- Ba2Y2Bi2S (space group #139): r²SCAN volume per atom 35.0 Å³/atom
- BaTaSe3 (space group P63/mmc), K substituting for Ba, 1 in 6: r²SCAN a-axis length 7.243 angstrom, unit cell dimension c 5.925 angstrom, average distance from the dopant site to its 12 nearest neighbors 3.636 angstrom, volume change per atom 0.856 %
- HfTiRh6 (space group #123), neutral Rh_{Ti} center, 32-atom cell: HISS N(E) within ~0.4 eV of EF 0.541 states/eV per atom
- distrontium stannate (space group #138), Cd_{Sn} center, 1 in 4: r2SCAN+D3(BJ)-ATM substitution energy 5.68 eV
- Sr5As3 (space group P63/mcm): HISS N(E) within ~0.4 eV of EF 0.204 states/eV per atom
- elemental silicon (space group #11), (010) facet, 9.6 Å film, hydrogen-capped: HSE06 distance between the slab's top and bottom atomic planes, not counting H 7.822 angstrom, minimum interatomic distance excluding H atoms 2.283 angstrom
- RbGeO6I (space group #149), neutral Rb_{i} center, 27-atom cell, from the pure elements: MACE-MPA-0 (machine-learned potential) energy of formation -2.01 eV
- SrZn3 (space group #166), (11-20) facet, 8.6 Å film: r2SCAN+SOC work function 3.47 eV
- MgY2AlN (space group #123), neutral Mg_{Y} center, 40-atom cell: r²SCAN mean radial displacement of the defect's first coordination shell (positive outward) -0.015 angstrom, maximum atomic displacement in the host lattice 0.110 angstrom
- Co3Ga4 (space group #166), Ir_{Co} center (11-fold site), 1 in 12: LDA N(E) within ~0.4 eV of EF 0.694 states/eV per atom
- La2Cu3Si (space group #194): r²SCAN a-axis length 5.569 angstrom, unit cell dimension c 8.233 angstrom, volumetric mass density 7.456 g/cm3, mean nearest-neighbour distance 2.704 angstrom, smallest interatomic separation 2.551 angstrom
- CdGa2GeO6 (space group #15): PBEsol+D3(BJ) effective mass of electrons 0.27 mₑ
- CoGaSn (space group #216), Al_{Ga} center, 1 in 8: LDA (remark: doubtful: it includes the strain energy of another functional's geometry) substitution energy -0.28 eV
- CoSn4 (space group #125), (100) facet, 12.4 Å film: r²SCAN work function 4.21 eV
- PdAgCu4Sn2 (space group #6), neutral Sn_{Pd} center, 32-atom cell: PBEsol N(E) within ~0.4 eV of EF 0.280 states/eV per atom
- Hf8C3N2 (space group #12), neutral V_{Hf} center (next to 3 C and 1 N), 26-atom cell: r²SCAN mean radial displacement of the defect's first coordination shell (positive outward) 0.092 angstrom, maximum atomic displacement in the host lattice 0.133 angstrom
- PdAuSb2 (space group #164), (10-10) facet, 3.7 Å film: WC (remark: doubtful: it includes the strain energy of another functional's geometry) surface energy 0.51 J m-2
- BaAgSn (space group #129), (100) facet, 12.2 Å film: r²SCAN mean nearest-neighbour distance 3.008 angstrom, height difference between the highest and lowest nuclei in the film 10.04 angstrom, smallest interatomic separation 2.740 angstrom
- rock-salt chromium mononitride, Ta_{Cr} center, 1 in 16: PBEsol (remark: not the ground state) N(E) within ~0.4 eV of EF 0.905 states/eV per atom, spin polarization around the Fermi energy 49.55 %, largest local magnetic moment (spin contribution) 1.919 μ_B
- Pt3NiO8 (space group #166), nanosheet, 1 layer: r2SCAN+rVV10 EA 6.45 eV
- AgCu2Al2 (space group #127): r²SCAN N(E) within ~0.4 eV of EF 0.236 states/eV per atom
- YSc2RhAl3Si2 (space group Amm2), neutral Al-on-Y antisite, 36-atom cell: SCAN+rVV10 N(E) within ~0.4 eV of EF 0.323 states/eV per atom
- Hf2TiGeO8 (space group #47): r²SCAN a-axis length 3.075 angstrom, length of lattice vector b 6.567 angstrom, unit cell dimension c 6.668 angstrom
- MgCd3Se3Te (space group P3m1): r²SCAN calculated direct band gap 0.802 eV